DFT results

HSE06 hybrid DFT run on hexagonal La₂O₃, defect pair of a native O interstitial and Hf substituting for La, charge 0, spin 1/2, about Cs symmetry, nucleus: Hf with 5 O at 2.00 to 2.11 Å, part of the defect, 3.32 Å from the atom with the most spin (remark: this charge is never the stable one; the isotropic part lacks core polarization) finished: hafnium-177 hyperfine interaction tensor eigenvalue closest to zero = -5.04 MHz, hafnium-177 hyperfine interaction tensor eigenvalue with the middle absolute value = -10.2 MHz, ¹⁷⁷Hf HFC principal value Aii (greatest in magnitude) = -11.0 MHz
HSE06 hybrid DFT run on HfO₂ [Pca2₁, orthorhombic], defect pair of Si substituting for Hf and La substituting for Hf, charge 0, spin 1/2, about C1 symmetry, nucleus: Hf with 7 O at 2.06 to 2.20 Å, 2.14 Å from the atom with the most spin (remark: a lower, rearranged state exists; the electron may be partly the host's own; the isotropic part lacks core polarization) finished: hafnium-177 hyperfine interaction tensor eigenvalue closest to zero = -13.2 MHz, hafnium-177 hyperfine interaction tensor eigenvalue with the middle absolute value = -13.8 MHz, ¹⁷⁷Hf HFC principal value Aii (greatest in magnitude) = -15.1 MHz
HSE06 hybrid DFT run on zircon-type HfSiO₄, Sc substituting for Hf, charge +1, spin 1, about C1 symmetry, nucleus: Hf with 8 O at 2.06 to 2.28 Å, 4.07 Å from the atom with the most spin (remark: a lower, rearranged state exists; the isotropic part lacks core polarization) finished: hafnium-177 hyperfine interaction tensor eigenvalue closest to zero = -8.39 MHz, hafnium-177 hyperfine interaction tensor eigenvalue with the middle absolute value = -8.83 MHz, ¹⁷⁷Hf HFC principal value Aii (greatest in magnitude) = -9.59 MHz